compound; case; method; remark; harmonic frequency [cm⁻¹]
(101) surface of α-cristobalite SiO2 with 4.9 Q³ silanols/nm²; "band of the Hf-O stretch of OH bonded to Hf (the highest in wavenumber of 3 such; one mode per cell) at the reacting site before the step Hf-O-H* + AlMe3 → Hf-O-AlMe2* + CH4 (earlier: HfCl4 binds at O-H and loses Cl as HCl, then H2O replaces the grafted group's Cl with OH, releasing HCl (three times)), 1.6 nm² cell"; rev-vdW-DF2; "such values missed their lab check in r2SCAN+rVV10; less sure, as it couples to atoms that were held"; 684